Calculated properties

Crystal & System & Theory & Remark & Result \\
\hline
diamond cubic silicon & gold-indium pair (Au_Si–In_Si), lowest-energy structure taken separately for each charge & r²SCAN & the spin is unsure & donor level (+1/0) above Ev 0.11 eV; rate of change with pressure of ET − EV for the (+1/0) level 1 meV/GPa; d[EC − ε(+1/0)]/dP -19 meV/GPa \\
reaction Ir(hfac)(CO)2(g) + 4 H2O(g) → Ir(s) + CF3CHO(g) + 2 CO2(g) + 3 CO(g) + 5/2 H2(g) + 3 HF(g) & hfac: hexafluoroacetylacetonate & ωB97M-V with measured sublimation enthalpies & this method missed its lab check & ΔrH(298 K) 1.60 eV \\